{"compound": "Ti₃VCN₃ (112̄0) surface", "space_group": "R3m, No. 160", "system": "7.4 Å slab", "method": "HSEsol", "computed band gap [eV]": 0.0}
{"compound": "Pd₂AgSn (110) surface", "space_group": "Fm3̄m, No. 225", "system": "9.0 Å slab", "method": "HSE06", "computed band gap [eV]": 0.0}
{"compound": "Sr₂PtSn₆ (0001) surface", "space_group": "P3̄m1, No. 164", "system": "6.0 Å slab", "method": "PBEsol", "computed band gap [eV]": 0.0}
{"compound": "NbMoHfTiO₈", "space_group": "P2, No. 3", "method": "r²SCAN", "computed band gap [eV]": 0.3}
{"compound": "InSn (001) surface", "space_group": "Pmmn, No. 59", "system": "20.1 Å slab", "method": "PBEsol", "computed band gap [eV]": 0.0, "observed": "bulk InSn (phase not stated): band gap = 0 eV (a metal, no gap)"}
{"compound": "Mg₃ZnGe₂Si₂O₁₂", "space_group": "P1, No. 1", "method": "HSE06@PBE", "computed band gap [eV]": 5.1}
{"compound": "MgLa2HfO6", "space_group": "R-3", "system": "(11-20) surface, 11.4 Å film", "method": "BEEF-vdW", "computed band gap [eV]": 3.6}
{"compound": "Pd₂TeSe₆ (112̄0) surface", "space_group": "P3̄1m, No. 162", "system": "13.4 Å slab", "method": "HSE12s", "computed band gap [eV]": 0.6}
{"compound": "Ba₂Ag₂Sn", "system": "(010)-cut slab, about 13 Å thick, orientation given in the ordered crystal's axes, with gold in place of the outermost silver", "method": "HSE06", "computed band gap [eV]": 0.0}
{"compound": "Li₄Ba₄Bi₃Sb", "space_group": "I4mm, No. 107", "method": "TPSSh", "computed band gap [eV]": 0.7}
{"compound": "ZrTa₅Ru₆", "space_group": "P2/m, No. 10", "method": "HSE06", "computed band gap [eV]": 0.0}
{"compound": "Na₂Li₂HfO₄ (001) surface", "space_group": "C2/m, No. 12", "system": "12.2 Å slab", "method": "PBEsol", "remark": "doubtful: two programs disagree under PBEsol", "computed band gap [eV]": 3.1}
{"compound": "TiAuAl", "space_group": "P63/mmc", "system": "(11-20) surface, 6.6 Å film", "method": "HSE06", "computed band gap [eV]": 0.0}
{"compound": "HfAuAg", "system": "(110)-cut slab, thickness of about 8 Å, with substitution of the outermost Ag by Cu", "method": "PBEsol", "computed band gap [eV]": 0.0}
{"compound": "MgHfZn", "space_group": "P4/nmm", "system": "(100) surface, 9.6 Å film", "method": "HSEsol+SOC", "computed band gap [eV]": 0.0}
{"compound": "Ru₄Ni₃", "space_group": "C2/m, No. 12", "method": "MS-PBEl", "computed band gap [eV]": 0.0}
{"compound": "Ni3Si4", "space_group": "C2/m", "system": "(010) surface, 9.0 Å film", "method": "HSE06", "computed band gap [eV]": 0.0}
{"compound": "Sr₂TiMnSe₆", "space_group": "P3̄m1, No. 164", "method": "HSE06", "computed band gap [eV]": 0.0}
{"compound": "TaTi₆Nb₅Al₁₂", "space_group": "I4mm, No. 107", "method": "HSE06", "computed band gap [eV]": 0.0}
{"compound": "Na₂ScSbSeS₃", "space_group": "Pm, No. 6", "method": "DD-r2SCANH", "computed band gap [eV]": 2.2}
{"compound": "alpha-ThCl₄ (110) surface", "system": "9.1 Å slab", "method": "HSE06", "computed band gap [eV]": 5.6}
{"compound": "SrCaZn2Si2", "space_group": "P-3m1", "system": "(11-20) surface, 10.5 Å film", "method": "r²SCAN", "remark": "doubtful: the gap is so narrow that the bands may be crossed or inverted", "computed band gap [eV]": 0.1}
{"compound": "IrCuZnGa (100) surface", "space_group": "I4̄m2, No. 119", "system": "7.6 Å slab", "method": "vdW-DF-C09", "computed band gap [eV]": 0.0}
{"compound": "BaIrRh₂In₄ (101̄0) surface", "space_group": "R3̄m, No. 166", "system": "5.2 Å slab", "method": "r²SCAN", "computed band gap [eV]": 0.0}